Calculated properties

CaNb2O6 (calcium metaniobate) (C2/m, monoclinic), biaxially strained by -0.5% in the (001) plane; DFT (r2SCAN); calculated band gap 4.2 eV
Ag2VPO6 (C2/m), -1% biaxial strain in the (010) plane; DFT (PBEsol); calculated band gap 1.4 eV